Q: What does r2SCAN give for Y6CdTcSi8O28 (P1, #1)?
A: The calculated VBM–CBM gap is 2.30 eV.

Task: estimate the r2SCAN result for V2CuAl5 (P4/mmm).
Answer: crystal density 4.36 g/cm³, energy relative to the most stable decomposition products 100 meV atom⁻¹, E_coh per atom 4.12 eV atom⁻¹ and N(EF) 0.47 per eV per atom

Q: What does HSE06 give for ZnZrSn5O13 (C2/m, #12)?
A: The ΔEf is -1.94 eV atom⁻¹.

Task: estimate the r2SCAN result for Ba6Ca6Mg(CO3)13 (R3).
Answer: net spin moment 0.00 μB per atom

Q: What does r2SCAN give for Ta2VN5 (Cmcm)?
A: The V/N is 12.2 Å³/atom.

Q: What does r2SCAN give for ZrSi2-type LuGe2?
A: The crystal density is 8.83 g/cm³, the energy relative to the most stable decomposition products is 8 meV atom⁻¹, the E_coh per atom is 4.60 eV atom⁻¹ and the N(EF) is 0.38 per eV per atom.

Task: estimate the HSE06 result for RbBaSbO4 (Pnma, #62).
Answer: calculated VBM–CBM gap 4.55 eV

Task: estimate the HSE06 result for ordered Mg0.125Zn0.875O (Cm, #8).
Answer: V/N 11.9 Å³/atom

Task: estimate the r2SCAN result for MnFe4Al (Pmma, #51).
Answer: largest local moment 3.22 Bohr magnetons, magnetisation μ0M 0.00 T, magnitude of the spin polarisation P at the Fermi energy 0.00 % and E(lowest non-FM order) − E(FM) -30 meV per magnetic atom

Q: What does r2SCAN give for TaCo (R-3m, #166)?
A: The net spin moment is 0.09 μB per atom.

Task: estimate the r2SCAN result for the (001) facet of Ga8Al7Ge2SiAs14 (Cm, #8) (remark: on the Ga2Al2GeAs3 side of (001), with the saddle 0.60 eV below the gas).
Answer: r²SCAN barrier height Eb for dissociative chemisorption of gaseous NH3 0.00 eV

Task: estimate the r2SCAN result for KBa3Sn2TaO10 (I4mm).
Answer: net spin moment 0.00 μB per atom